Computed values

Compound & Case & Functional & Length of the new indium–oxygen bond in the reaction product [angstrom] \\
\hline
hydroxylated monoclinic-phase HfO2(-111) at 2.3 terminal plus 2.3 bridging OH per nm² & reaction O-H* + InCl3 → O-InCl2* + HCl (first ligand exchange), 1.31 nm² cell & r2SCAN+rVV10 & 2.00 \\